Computed values

## (20-1)-oriented Sm2RhSi2 surface [C2/m, No. 12]
r²SCAN results
specific surface energy: 0.94 J/m2

## (100)-oriented Ba2La6Te7 surface [Fm-3m, No. 225]
r2SCAN+rVV10 results
specific surface energy: 0.53 J/m2

## (110)-oriented Sc2OsTl surface [Fm-3m, No. 225]
r2SCAN+rVV10 results
specific surface energy: 1.45 J/m2

## (111)-oriented L12 TaIr3 surface [Pm-3m, No. 221]
GGA-PBE results
specific surface energy: 2.67 J/m2